DFT results

Ba3Te2O9 (P63/mmc) / r²SCAN / electron mass (in the ab plane) 0.51 m_e / electron mass (along c) 0.50 m_e